Crystal & Symmetry & Case & Theory & Calculated band gap [eV] \\
\hline
ordered GeSe$_{0.5}$Te$_{0.5}$ & - & two-dimensional (2D) nanosheet, +3% uniaxial strain along a shortest lattice vector, other dimensions held & GW (G0W0 from r²SCAN) & 1.2 \\
NpAsTe & P4/nmm & +2% uniaxial strain along [001] & HSE06 & 0.0 \\